At the PBEsol on HSE06 geometries level, a defect pair of strontium incorporated on the lanthanum sublattice and an oxygen-site vacancy in hexagonal La2O3 (charge 0, spin 1/2, on the O site with 6 La at a mean 2.73 Å, about Cs symmetry, nucleus: La with 6 O at 2.30 to 2.72 Å, with the most spin) (remark: the isotropic part lacks core polarization) shows an isotropic HFCC for lanthanum-139 of 156 MHz and an anisotropic ¹³⁹La hyperfine coupling constant b (A∥ = a + 2b) of 22.1 MHz.